Q: What does PBEsol on HSE06 geometries give for an aluminum-for-silicon substitution complexed with a missing carbon atom in 4H-SiC (4H polytype, charge -2, spin 1/2, on the hexagonal site of Si and the quasi-cubic site of C, about Cs symmetry, nucleus: Si with 3 C at 1.90 to 1.94 Å, with the most spin, mean of 2 alike) (remark: the isotropic part lacks core polarization)?
A: The A$_{iso}$(²⁹Si) is -299 MHz and the ²⁹Si dipolar hyperfine coupling T (A∥ = a$_{iso}$ + 2T) is -26.9 MHz.

Task: estimate the r²SCAN on HSE06 geometries result for Al on Si's site next to interstitial Cr in diamond cubic Si (Fd-3m) (charge 0, spin 5/2, about C3v symmetry, nucleus: Si with 4 Si at 2.35 to 2.36 Å, 4.56 Å from the atom with the most spin, mean of 3 alike) (remark: the isotropic part lacks core polarization).
Answer: A$_{iso}$(²⁹Si) -3.64 MHz and ²⁹Si dipolar hyperfine coupling T (A∥ = a$_{iso}$ + 2T) -0.18 MHz

Q: What does r²SCAN on HSE06 geometries give for an oxygen divacancy in α-quartz SiO$_{2}$ (P3$_{2}$21, trigonal) (charge +1, spin 1/2, about C1 symmetry, nucleus: Si with 4 O at 1.61 to 1.62 Å, 3.07 Å from the atom with the most spin) (remark: this charge is never the stable one; the isotropic part lacks core polarization)?
A: The A$_{iso}$(²⁹Si) is -24.1 MHz and the ²⁹Si dipolar hyperfine coupling T (A∥ = a$_{iso}$ + 2T) is -1.80 MHz.

Q: What does PBEsol on HSE06 geometries give for interstitial Ti in β-Si3N4 (P63/m) (charge +2, spin 1, about S6 symmetry, nucleus: Si with 4 N at 1.72 to 1.75 Å, 4.54 Å from the atom with the most spin, mean of 6 alike) (remark: the isotropic part lacks core polarization)?
A: The A$_{iso}$(²⁹Si) is -0.67 MHz and the ²⁹Si dipolar hyperfine coupling T (A∥ = a$_{iso}$ + 2T) is -0.12 MHz.